Simulation summary

We ran r2SCAN meta-GGA on the hydrogen interstitial in polar orthorhombic hafnium(IV) oxide (space group Pca2$_{1}$, no. 29) (net spin 1 μB at charge 0 and 0 μB at charge -1, in a metastable form at charge 0) (remark: one charge is never the lowest (negative U); this method missed its lab check) and found that its transition level above valence band (0/-1) is 1.87 eV and its transition level below conduction band (0/-1) is 3.07 eV.